Calculated properties

BLYP gives CoNi<sub>4</sub>Al<sub>2</sub>Si<sub>3</sub> (Amm2, No. 38) (remark: doubtful: it includes the strain energy of another functional's geometry) an energy of mixing from CoNi4Al5 and CoNi4Si5 in the Cmmm structure of -41.16 meV/atom.

DFT-PBEsol gives CoNi<sub>4</sub>AlSi<sub>4</sub> (Cmmm, No. 65) (remark: doubtful: the cell and its end members may not have kept one structure) an energy of mixing from CoNi4Al5 and CoNi4Si5 in the Cmmm structure of -19.37 meV/atom.